DFT results

* rutile VO2 (P42/mnm): PET-OMat-S (machine-learned potential) (remark: doubtful: it relaxed to a cell whose proportions differ from the given one's by over 8%) lowest zone-centre optic mode frequency (negative when imaginary) 174.8 cm^-1
* trigonal Al4Se3S (P3m1): PET-OMAD-S+D3(BJ) (machine-learned potential) lowest zone-centre optic mode frequency (negative when imaginary) 30.67 cm^-1
* Ag3CuI4 (R-3m): GFN1-xTB (tight binding) lowest zone-centre optic mode frequency (negative when imaginary) 38.32 cm^-1
* cubic InScSn2 (Fm-3m): PET-OMAD-S (machine-learned potential) lowest zone-centre optic mode frequency (negative when imaginary) 64.79 cm^-1